Calculated properties

According to r2SCAN+rVV10, a free-standing (001) film of 8 cation layers cut from monoclinic (P21/c) ZrO2 (bare) (remark: not checked against measurements; the k-mesh can miss a band edge) has an ionisation potential averaged over the two faces of 7.32 eV, an electron affinity averaged over both surfaces of 3.37 eV and a calculated band-gap energy (counting any surface states) of 3.95 eV. At the r2SCAN+rVV10 level, an antipolar Pbca HfO2 (201) slab in vacuum (7 cation layers) (pristine surface, indexed using lattice parameters 10.0, 5.2 and 5.0 Å) (remark: not checked against measurements; the k-mesh can miss a band edge) shows an ionisation potential averaged over the two faces of 6.12 eV, an electron affinity averaged over both surfaces of 1.85 eV and a calculated band-gap energy (counting any surface states) of 4.28 eV.